{"formula": "amorphous HfO2 with a surface OH density of 6.7 nm⁻²", "case": "surface O atom (bonded to Hf, and to Zr of the adsorbate; accepting an H bond from O; 1.3 Å below the adsorbate-free surface's top heavy atom) beside intact adsorbed ZrCl4, surface concentration Γ = 0.84 nm⁻²", "xc": "r2SCAN on r2SCAN+rVV10 geometries", "remark": "one small patch, and a learned potential made the glass; a bond of the surface opens", "net Bader charge of the oxygen atom in the ground state [e]": -1.25, "Bader charge on core-ionised O, counting the hole's positive charge [e]": -0.77}
{"formula": "alpha-quartz SiO2", "sg": "P3221", "case": "Mg on Si's site next to Mg on Si's site, charge 0, atom: O with 2 O at 1.41 to 1.52 Å, part of the defect", "xc": "r2SCAN meta-GGA", "net Bader charge on O in the ground state [e]": -0.07}
{"formula": "hydroxylated α-Al2O3(0001), with 15.3 bridging OH per nm²", "case": "O atom (bonded to Mo; accepting an H bond from O) of intact adsorbed MoOCl4, coverage 0.73 per nm²", "xc": "r2SCAN on r2SCAN+rVV10 geometries", "remark": "a bond of the surface opens", "net Bader charge of the oxygen atom in the ground state [e]": -0.72}
{"formula": "adsorbate-free W(110)", "case": "O atom (bonded to H and C, and to W of the surface) of intact adsorbed acetic acid, surface concentration Γ = 0.88 nm⁻²", "xc": "r2SCAN on r2SCAN+rVV10 geometries", "remark": "at best metastable, as a reacted form is lower", "net Bader charge of the oxygen atom in the ground state [e]": -1.23, "Bader charge on core-ionised O, counting the hole's positive charge [e]": -0.82, "increase in the adsorbate's Bader electron population with the core hole (an overestimate of the charge transfer)": 0.52}
{"formula": "clean surface of InGaZnO4 in the amorphous phase", "case": "surface O atom (bonded to Zn, and to Ta of the adsorbate; 0.3 Å below the adsorbate-free surface's top heavy atom) beside reacted Ta(NMe2)5 (split into C8H24N4Ta (on Ga and O) and C2H6N (on Ga)), surface concentration Γ = 0.86 nm⁻²", "xc": "r2SCAN on r2SCAN+rVV10 geometries", "remark": "one small patch, and a learned potential made the glass; other products may be lower", "net Bader charge of the oxygen atom in the ground state [e]": -1.21, "Bader charge on core-ionised O, counting the hole's positive charge [e]": -0.77}
{"formula": "baddeleyite (ZrO2)", "case": "Ge_Zr-O_i, defect charge -2, O site with CN = 3, host d(O–Zr) = 2.05–2.16 Å", "xc": "r2SCAN meta-GGA", "q_Bader(O) for one atom 3.5 Å from the defect center [e]": -1.28, "q_Bader(O) for one atom 3.6 Å from the defect center [e]": -1.34, "q_Bader(Zr) for one atom 3.8 Å from the defect center [e]": 2.66, "q_Bader(O) for one atom 4.0 Å from the defect center [e]": -1.33}